DFT results

YPo (R3̄m, No. 166) | TM | formation energy -1.01 eV per atom
TlCdSbBr₆ (P312, No. 149) | PET-OMAD-S (machine-learned potential) | shear modulus (Hill average) 5.19 GPa | Young's modulus (Hill average) 14.07 GPa | elastic constant C11 29.66 GPa | elastic constant C12 17.90 GPa | elastic constant C13 12.38 GPa | elastic constant C33 15.47 GPa
RbAgF3 (I4/mcm) | LDA (remark: doubtful: it includes the strain energy of another functional's geometry) | formation energy -2.06 eV per atom
TaNi₅ (F4̄3m, No. 216) | SevenNet-l3i5 (machine-learned potential) | formation energy -0.20 eV per atom
LaCoGe₆ (P4/mmm, No. 123) | BEEF-vdW | volume 20.1 Å³ per atom
AlGaS₂Se (Cm, No. 8) | PBEsol | calculated band gap 0.90 eV
Co₃Ga (Pm3̄m, No. 221), +2% equibiaxial strain in (001) | WC | magnetic moment 0.98 μB per atom
C₈H₁₆N₂O₈S₂ (P1̄, No. 2), pressure: 4 GPa | DD-RSH-CAM | calculated smallest direct gap 6.423 eV
ZrNbSi₄C₆ (Pmm2, No. 25) | HSE06 (remark: doubtful: it includes the strain energy of another functional's geometry) | formation energy -0.10 eV per atom
Au₃Cu₇ (C2/m, No. 12) | PBEsol | formation energy -0.04 eV per atom
Ce₂Li₂O₂TeS (Imma, No. 74) | SOGGA | magnetic moment 0.25 μB per atom
Y₃Ta₂N₅O₂ (I4/mmm, No. 139), pressure: 15 GPa | LC-ωPBE | calculated band gap 6.63 eV
VNbTaO₆ (P4₂nm, No. 102), ↑↓↑↓ spin stacking of (001) planes | r²SCAN | volume 11.5 Å³ per atom
Ag₇Cu (R3̄m, No. 166), -3% equibiaxial strain in (0001) | r²SCAN (remark: doubtful) | energy relative to the unstrained cell 19.44 meV/atom
Nb₄GaC₂ (R3̄m, No. 166), +1% uniaxial deformation along [112̄0] | PBEsol | volume 14.1 Å³ per atom
CrCo₅ (P4/mmm, No. 123) | MACE-MPA-0 (machine-learned potential) | elastic Debye temperature 509.9 K